Simulation summary

compound & functional & remark & result \\
\hline
surface reaction NHNH_ads → NHN_ads + H_ads on single-crystal Ru(0001) & rev-vdW-DF2 & this method missed its lab check & activation barrier from the adsorbed reactant 1.04 eV; energy of the transition state relative to the gas-phase reactant -1.58 eV \\
reaction Mo(C2H4)Cp2Cl* → MoCp2Cl* + C2H4* on Mo(110) & RPBE//rev-vdW-DF2 & - & activation barrier from the adsorbed reactant 0.45 eV \\
surface reaction CFO_ads → CO_ads + F_ads on single-crystal Rh(111) & optB88-vdW//rev-vdW-DF2 & the same calculation in rev-vdW-DF2 missed its lab check; the saddle is mainly another motion than the bond's breaking & activation barrier from the adsorbed reactant 0.23 eV \\
surface reaction COOH_ads → CO$_2$_ads + H_ads on single-crystal Ir(211) & optB88-vdW//rev-vdW-DF2 & the same calculation in rev-vdW-DF2 missed its lab check & activation barrier from the adsorbed reactant 1.05 eV \\